Calculated properties

Sb for Si in plane 5 (site 4, with 4 Si as neighbours) at a contact of amorphous Ti0.50Si0.50 on Si, sample 14 was studied in r²SCAN, where its dopant-induced volume change ΔV equals 7.57 Å^3, its residual energy E_res after removing the dopant equals 0.00015 eV and its absolute residual ΔV after dopant removal equals 0.22 Å^3.